Simulation summary

Task: estimate the ωB97M-V//r²SCAN+rVV10 result for InMe3 adsorbed on bare α-quartz SiO2(0001), closed by siloxane bridges (coverage 0.70 per nm², intact) (remark: not checked against measurements).
Answer: binding energy to the surface (negative if bound) -0.58 eV